First-principles data

Q: What does rev-vdW-DF2 give for the band of the Si-O stretch of O bonded to Hf and Si (mixed with the Hf-O stretch of O bonded to Hf and Si; one mode per cell) at the reacting site before the step O-HfCl3* + H2 → O-HfHCl2* + HCl (earlier: HfCl4 binds at O-H and loses Cl as HCl) on α-cristobalite SiO2(101) with 4.9 single silanols per nm² (1.6 nm² cell)?
A: The average bond length for the stretching mode is 1.631 angstrom.